Computed values

Q: What does r²SCAN+U give for monoclinic LaMnF<sub>5</sub> (C2/c, monoclinic)?
A: The maximum sphere-projected spin moment is 4.21 μ_B, the average spin splitting in the highest 1 eV of occupied states is 0.005 eV, the mean spin-splitting energy over the first 1 eV of the unoccupied bands is 0.002 eV and the stabilization energy of the best altermagnetic state over the best competing magnetic state is -0.1 meV per magnetic atom.

Task: estimate the r²SCAN+U result for thortveitite-type manganese pyroarsenate.
Answer: maximum sphere-projected spin moment 4.24 μ_B

Task: estimate the r²SCAN+U+rVV10 result for monoclinic KTlFeBr<sub>5</sub> (C2/c, monoclinic).
Answer: maximum sphere-projected spin moment 3.87 μ_B

Q: What does r²SCAN give for Cs3MnH5 (I4/mcm)?
A: The maximum sphere-projected spin moment is 3.44 μ_B.

Q: What does r²SCAN give for orthorhombic Fe<sub>5</sub>Ge<sub>3</sub> (Cmcm, orthorhombic)?
A: The maximum sphere-projected spin moment is 2.82 μ_B and the stabilization energy of the best altermagnetic state over the best competing magnetic state is -198 meV per magnetic atom.
In experiments on Fe5Ge3 (B8_2, P63/mmc), the ordered moment is 2.4 μB (for Fe, 0 K, 2c site).

Task: estimate the r²SCAN result for cubic TaCoIrZn (F-43m, cubic).
Answer: maximum sphere-projected spin moment 1.52 μ_B

Task: estimate the r²SCAN result for MnSn2 (I4/mcm).
Answer: maximum sphere-projected spin moment 3.90 μ_B, average spin splitting in the highest 1 eV of occupied states 0.069 eV, mean spin-splitting energy over the first 1 eV of the unoccupied bands 0.062 eV, max. current spin polarization P<sub>max</sub> 0.0 % and stabilization energy of the best altermagnetic state over the best competing magnetic state 19 meV per magnetic atom
Measurements on MnSn2 (tetragonal, I4/mcm) find an ordered moment of 2.33 μB (for Mn, 4.2 K).

Task: estimate the r²SCAN result for trigonal Ba<sub>3</sub>CaRu<sub>2</sub>O<sub>9</sub> (P-3m1, trigonal).
Answer: maximum sphere-projected spin moment 1.41 μ_B

Task: estimate the r²SCAN+U result for orthorhombic Ni<sub>7</sub>UO<sub>2</sub>(BO<sub>4</sub>)<sub>2</sub>(BO<sub>3</sub>)<sub>2</sub> (Pnnm, orthorhombic).
Answer: maximum sphere-projected spin moment 1.69 μ_B, average spin splitting in the highest 1 eV of occupied states 0.002 eV, mean spin-splitting energy over the first 1 eV of the unoccupied bands 0.00 eV and stabilization energy of the best altermagnetic state over the best competing magnetic state -0.6 meV per magnetic atom

Task: estimate the r²SCAN+U+rVV10 result for Cs2WBr6 (Fm-3m).
Answer: maximum sphere-projected spin moment 1.41 μ_B

Q: What does r²SCAN+U give for monoclinic Sc<sub>2</sub>Cr<sub>2</sub>O<sub>7</sub> (C2/m, monoclinic)?
A: The maximum sphere-projected spin moment is 1.49 μ_B.

Q: What does r²SCAN give for Ce2AlGe6 (C2/m)?
A: The maximum sphere-projected spin moment is 0.98 μ_B and the stabilization energy of the best altermagnetic state over the best competing magnetic state is -0.6 meV per magnetic atom.